Calculated properties

Crystal  Space group  Case  Functional  Remark  Result
tantalum metal (Ta)  Im-3m  randomly placed In atoms on Ta sites, mean over directions with stationary atoms, 12.0 defects for every 100 sites of the host lattice  PBEsol + Kubo-Greenwood  -  residual resistivity ρ$_0$ 75.6 μΩ cm; ratio of residual resistivity ρ$_0$ to defect content 6.3 μΩ cm per % of sites
*CH$_3$O → *HCHO + *H over Ir(100)  -  -  rev-vdW-DF2  -  TS C···H distance (bond cleavage) 1.44 Å; magnitude of the TS imaginary frequency with the slab atoms held fixed 692 1/cm; transition-state net Bader charge of the adsorbate -0.31 e; zero-point vibrational energy correction to the forward reaction barrier -0.17 eV
clean titanium (0001) surface  -  ordered monolayer of the carboxylic acid C9H18O2 (R-COOH → RCOO* + ½ H2, R = octyl), grafting density 4.49 molecules/nm², 1 per simulation cell  BEEF-vdW on rev-vdW-DF2 geometries  not checked against measurements; r2SCAN+rVV10's magnetism here may be an artefact  work function of the bare surface 4.54 eV
an S vacancy near the interface of amorphous HfO2 on monolayer WS2  -  1.5 Å into the monolayer WS2 from interface 2, total charge +1, reaction: H in the S vacancy → the vacancy + H on a nearby anion  r2SCAN+rVV10 + transition-state theory with a kT/h prefactor  one path at one site in one model; not checked against measurements  log10 of the ZPE-corrected forward rate constant in s⁻¹ at 125 °C -10.7; log10 of the ZPE-corrected forward rate constant in s⁻¹ at 400 °C -0.8
m-zirconium oxide  -  substitutional Ca impurity at the Zr site next to an O monovacancy, charge -2, on the O site with 3 Zr at 2.05 to 2.16 Å, atom: Ca with 6 O at 2.20 to 2.41 Å, part of the defect  r2SCAN  the vacancy's electrons may be shared out unevenly  ground-state q$_{Bader}$(Ca) 1.52 e
aqueous conversion of [Fe(C6H19N4)(OH)(H2O)2]³⁺ (distorted octahedral, sextet, ligand bound by 3 amine N, protonated at amine N) to [Fe(C6H20N4)(OH)2(H2O)]³⁺ (square pyramidal, sextet, ligand bound by 2 amine N, protonated at amine N ×2)  -  balanced by liquid water; ligand, in any protonation state: triethylenetetramine  r2SCAN-D4/SMD//B3LYP-D4 with no outer waters  not checked against measurements  standard Gibbs free energy change at 25 °C 11.2 kJ mol⁻¹
fluorinated monoclinic ZrO2(-111), with 18.0 F per nm²  -  reaction ZrH2* + 2 F* → Zr vacancy + ZrH2F2(g) at a top Zr atom (originally bonded to 6 F; already out on the surface, 6.4 Å from its lattice site), in a rebuilt form of the surface, 1.33 nm² cell  ωB97M-V//r2SCAN+rVV10  not checked against measurements; includes a rearrangement of the surface; the surface has many rebuilt forms, and lower ones may exist; the surface is metastable, as it has a lower form  ΔE$_{des}$ of the etch product 2.98 eV
the gas-phase ligand exchange IrCl(CO)3 + SiH2Cl2 → IrH(CO)3 + SiHCl3  -  -  ωB97X-D3(BJ)  -  entropy change of the reaction at 298 K and 1 bar 2.0 J/(mol K); zero-point energy correction to the reaction enthalpy -2.1 kJ mol⁻¹
F-doped amorphous Ga-Zn-O (one F_O, Ga:Zn = 5:1)  -  in place of an O atom that had three Ga nearest neighbors at 1.83, 1.84 and 1.92 Å  HSE06  a learned potential made the glass; not checked against measurements; one site in one model; one of its charges may have a lower form; the ion has left its site, so it's more like an interstitial near a neutral vacancy; includes a lasting rearrangement of the glass  transition level ε(+1/-1) measured down from the CBM 0.18 eV
a-InZnO (In:Zn = 1:2)  -  O atom (neighbours Zn at 1.92 Å (which has 4 O), Zn at 1.94 Å (4 O), In at 2.09 Å (5 O), Zn at 2.10 Å (5 O)), defect-free quenched configuration #4, spectral broadening 1 eV, measured ZnO peak used as the energy calibration standard  LAK with a full core hole on r2SCAN geometries  such values missed their lab check; a learned potential made the glass  O K-edge absorption onset at a cross section of 0.25 Mb 532.12 eV; centroid energy of the O K-edge absorption spectrum between 528 and 548 eV 538.75 eV; X-ray absorption peak energy E$_p$ (O K edge, 1st of 3 peaks) 534.5 eV; O K-edge absorption peak energy (2nd of 3 peaks) 540.7 eV; O K-edge absorption peak energy (3rd of 3 peaks) 546.8 eV
TS of the protolysis TaHBr$_4$(g) + H$_2$(g) → TaH$_2$Br$_3$(g) + HBr(g)  -  on the singlet potential energy surface  ωB97X-D3(BJ)  -  absolute value of the imaginary frequency 393 1/cm; Σq_Hirshfeld (atoms of reactant 1) 0.00 e
AlSc  Pm-3m  substitutional Si impurity at the Sc site  r2SCAN  -  Bader charge on Si -2.03 e; magnetic moment on the Si atom 0 μ_B; V$_{rel}$ -3.2 Å³; nearest Si–Al separation 2.64 Å; nearest Si–Sc separation 2.95 Å
Ti–N bond-breaking step in wet etching of surface-oxidized titanium nitride by aqueous HF with H$_3$O⁺ (TiF$_3$-NH$_2$ cluster)  -  pathway with the new ligand coordinating to the metal first, 3 additional explicit waters, preformed etchant complex at 1 mol/L  ωB97M-V/SMD//B3LYP-D4  this method missed its lab check; includes the metal's uptake of water; the metal may hold too few waters  free energy of TS1 (Ti–F formation with H transfer) relative to the isolated reactants at 25 °C -65.5 kJ mol⁻¹
the reaction SiH3N(CH3)2* → N(CH3)2* + SiH3* on Si-terminated tetragonal WSi2(112) precovered with 18.5 W per nm²  -  1.24 nm² cell  optB88-vdW//rev-vdW-DF2  the same calculation in rev-vdW-DF2 missed its lab check on clean surfaces' barriers; the barrier may be too high, as the path starts above the reactants' lowest state; the layer is metastable; further bonds break past the saddle  transition-state level on the energy profile, with the gas-phase reactant as zero -2.71 eV
silicon (001)-2x1 passivated with chlorine except at the sites involved  -  reaction F* + H* → HF(g) (recombinative desorption) at the two atoms of one dimer (Si-F and Ge-H), lateral cell size 2.36 nm²  r2SCAN+rVV10  its k-points omit Γ, so the gap may be too wide  energy of the slab's highest occupied state with respect to vacuum prior to reaction -6.34 eV; lowest unoccupied energy level of the starting slab with respect to vacuum -4.50 eV; highest occupied level of the slab relative to the vacuum level after the reaction and removal of any gaseous product -6.19 eV
AlN(0001) with 3/4 ML of F (1 ML = one per top-layer Al atom)  -  O atom (bonded to Mo, and to Al of the surface; one of 2 alike) of intact adsorbed MoO2Cl2, adsorbed at an areal density of 1.00/nm²  HSE06 ΔSCF on r2SCAN+rVV10 geometries  its lab check passed, but had no case like this; the slab has an unscreened polarization field; the slab's own field lowers the top's lines by roughly 0.55 eV against the substrate's; a bond of the surface opens  E$_B$(O 1s) (adsorbate-free surface E$_{vac}$ = 0, calibrated to one experimental line) 538.73 eV
glassy AlF$_3$  -  top Al atom (originally bonded to 5 F) carrying 1 NH3, A = 1.39 nm² per surface cell  r2SCAN+rVV10  a state may be metastable; one site of one small amorphous model  Bader charge of the Al atom 2.62 e; summed ligand Bader charge 0.06 e; displacement of the Al atom away from the surface 0.16 Å; shortest bond distance from the Al atom to the surface 1.80 Å; remaining surface coordination of the Al atom, ligands excluded 3
MgO(111) covered with bridging OH at 13.1 per square nanometre  -  band of the symmetric C-H stretch of CH3 bonded to N (one mode per cell) at the reacting site after the step O-H* + Hf(NMe2)4 → O-Hf(NMe2)3* + HNMe2, A$_{cell}$ = 0.9 nm²  rev-vdW-DF2  such values missed their lab check in r2SCAN+rVV10; the product may have lower forms  harm. freq. 2828 1/cm
Zn_i near the a-Al$_2$O$_3$/a-InGaZn$_4$O$_7$ interface  -  0.7 Å into the amorphous Al2O3 from interface 1, bonded to 4 O at charge +2  TASK  one site in one model; shallow levels aren't counted; includes a wider rearrangement of the stack  charge state stable throughout the band gap of amorphous InGaZn$_4$O$_7$ 2 e
the reaction Co(Me-amd)2(g) + 1/2 (CH3)2NNH2(g) → Co(s) + 9/2 C2H4(g) + 11/6 N2(g) + 4/3 NH3(g)  -  Me-amd: N,N'-dimethylacetamidinate  ωB97M-V with measured sublimation enthalpies  this method missed its lab check  reaction enthalpy ΔH at T = 298 K 0.13 eV
hydroxylated (111) surface of bixbyite-type In$_2$O$_3$, bearing 3.4 bridging OH groups per square nanometre  -  reaction O-SnCl3* + H2O → O-SnCl2(OH)* + HCl (co-reactant's ligand exchange; following O-H* + SnCl4 → O-SnCl3* + HCl; the grafted Sn is bonded to one O and one OH of the surface), lateral cell area of 1.78 nm²  HSE06-D3(BJ)//r2SCAN+rVV10  not checked against measurements  E$_{ads}$ before reaction (negative = bound) -1.02 eV; reaction energy ΔE, separated reactants → separated products 0.63 eV; E(adsorbed products) − E(separated reactants), before desorption 0.13 eV; product desorption energy 0.50 eV
germanium (Ge)  Fd-3m  interstitial He at the 90° Shockley partial, Burgers vector 1/6⟨112⟩, line along ⟨110⟩, glide plane (111), core structure: glide set, with the double-period reconstruction, one defect per 16.1 Å of line  HSE06 on r2SCAN geometries  the same calculation in r2SCAN missed its lab check in Si; an electronic state is unsure  binding energy to the dislocation (positive = attractive) at a Fermi level 0.04 eV above the VBM 0.44 eV; binding energy to the dislocation (positive = attractive) at a Fermi level 0.61 eV above the VBM 0.44 eV
bare Mo(110)  -  C atom (bonded to 3 H and N; one of 4 alike) of intact adsorbed W(NtBu)2(NMe2)2, coverage 0.65 per nm²  r2SCAN ΔSCF on r2SCAN+rVV10 geometries  its lab check passed, but had no case like this; partly dissociated, with a bond stretched by over 18%; at best metastable, as a reacted form is lower  binding energy of the C 1s photoemission line (zero at the Fermi level, calibrated using one measured line) 285.28 eV
(0001)-oriented beta-Si$_3$N$_4$ with surface concentrations of 6.0 NH$_2$/nm2 and 6.0 NH/nm2  -  reaction N-H* + GeF4 → N-GeF3* + HF (first ligand exchange), lateral cell size 1.50 nm²  transition-state theory on r2SCAN+rVV10  this method missed its lab check on barriers; the products lie above the transition state  log10(k/s⁻¹) from the adsorbed state at 100 °C 1.1; log10(k/s⁻¹) from the adsorbed state at 200 °C 3.6; log10(k/s⁻¹) from the adsorbed state at 300 °C 5.3; log10(k/s⁻¹) from the adsorbed state at 400 °C 6.5